Calculated properties

We ran PW91 on a (100) slab of ferroelectric orthorhombic hafnia (t$_{film}$ = 5.3 Å) and found that its electron affinity is 3.06 eV. In the lab, HfO2 (phase not stated) shows an electron affinity of 2.5 eV. When a (10$\bar{1}$0) slab of wurtzite silicon carbide (16.1 Å thick hydrogen-passivated film) is calculated with r2SCAN, the electron affinity is 2.20 eV. We ran PBE0@PBE on a (010) slab of In$_2$AlPAs$_2$ (Cm, no. 8) (t$_{film}$ = 6.3 Å) and found that its electron affinity is 4.07 eV. We ran PBEsol on a (001) slab of ordered CuGa$_{0.5}$Al$_{0.5}$O$_2$ (Pnnm, no. 58) (t$_{film}$ = 5.8 Å) and found that its electron affinity is 3.75 eV.